We ran MACE-MPA-0 (machine-learned potential) on HfVW$_2$ (space group Cmmm) (remark: without LO-TO splitting) and found that its highest-frequency Γ mode without LO–TO splitting is 225 cm⁻¹.
We ran LDA on Pb6SSe5 (space group C2/m) (remark: doubtful: it includes the strain energy of another functional's geometry) and found that its formation energy is -0.51 eV/atom.
We ran r²SCAN on BeS$_3$Zn$_2$ (space group Imm2) (remark: doubtful) and found that its electron effective mass is 0.25 m_e.
When BiIn$_4$Sb$_3$ (space group P-43m) is calculated with r²SCAN, the lowest zone-centre optic mode frequency (negative when imaginary) is 33.71 cm⁻¹.
We ran r²SCAN on CsKTe (space group P4$_2$/mmc) and found that its electron effective mass is 0.33 m_e.
When In$_2$Pd$_3$ (space group I4/mmm) is calculated with LAK, the calculated band-gap energy is 0.00 eV.
When AlAsGa$_3$Sb$_3$ (space group P3m1) (-2% [11-20] uniaxial strain) is calculated with r²SCAN, the mean transverse strain ε$_{trans}$ is 0.437 %.
When Ag$_3$Pt (space group Pm-3m) ((111)-plane biaxial strain: +2%, cell clamped out of plane) is calculated with PET-OMAD-S (machine-learned potential), the strain energy E$_s$ is 11.71 meV atom⁻¹ and the avg. in-plane stress (+ = tension) is 5.612 GPa.
When Al$_5$N$_3$O$_3$ (space group Pmm2) is calculated with PBEsol, the cell volume per atom is 11.3 Å³/atom.
We ran rVV10 on F (space group P6$_3$/m) (under 2 GPa pressure) and found that its cell volume per atom is 13.4 Å³/atom.
When Al$_5$Nb$_3$ (space group Fmm2) is calculated with r²SCAN, the density is 5.155 g/cm^3, the average distance from each atom to its closest neighbor is 2.774 angstrom, the cell parameter a is 6.056 angstrom, the cell length b is 7.343 angstrom, the cell length c is 11.99 angstrom and the mean distance d$_{avg}$ of the 12 nearest atoms from the Nb site is 2.884 angstrom.
When Co$_5$Cr (space group P-62m) is calculated with SevenNet-l3i5 (machine-learned potential), the G$_{VRH}$ is 72.62 GPa, the Young's modulus E in the Hill approximation is 190.6 GPa, the c$_{11}$ is 254.8 GPa, the c$_{12}$ is 130.5 GPa, the c$_{13}$ is 104.2 GPa and the c$_{33}$ is 340.8 GPa.